Simulation summary

Within DFT-r2SCAN, an ordered alloy with W on 1 of 8 Ti sites in TiN (Fm-3m) (neutral Ti7WN8 cell of symmetry Fm-3m, in tension along [100], other stresses relaxed) is found to have a volume change at 13.6% tensile strain of 9.2 %, a volume change at 15% tensile strain of 10.1 % and a volume change at 17.5% tensile strain of 11.8 %. The vacancy-W pair (v_{O}–W_{Hf}) in monoclinic HfO2 (charge 0, spin 1, on the O site with 4 Hf at a mean 2.20 Å, about C1 symmetry, nucleus: W with 6 O at 2.06 to 2.19 Å, part of the defect and with the most spin) was studied in DD-PBE0 on HSE06 geometries, where its spin density integrated over the atom's Voronoi cell equals 1.590 electrons. Within RPBE//r2SCAN+rVV10, the ligand transfer F* + AlCl(CH3)2 → CH3* + AlFCl(CH3), which hands CH3 to a top Hf atom (originally bonded to 6 F; already with 2 CH3 in place of as many F) on HfF4(100) (1.52 nm² cell) (remark: r2SCAN+rVV10 missed its lab check on barriers; a lower path may exist; the barrier may be largely the molecule's release from another site) is found to have a reaction barrier with respect to the adsorbed reactant of 2.40 eV and an energy of the TS referenced to the separated reactants of 2.25 eV. A Ga atom (neighbours O at 1.84, 1.87, 1.89, 1.99 and 2.16 Å; nearest metal Ga at 2.86 Å) in a-InGaO (In:Ga = 2:1) (pristine, quenched model 6) was studied in r2SCAN ΔSCF (remark: not checked against measurements; a learned potential made the glass), where its Ga 2p core-level binding energy shift relative to the Ga average in the defect-free film equals 0.05 eV.